Computed values

[PET-OMat-S (machine-learned potential)] CdMnBr3Cl, 2D form: alloy formation energy referenced to the corresponding CdMnCl4 and CdMnBr4 sheets = 0.709 meV atom⁻¹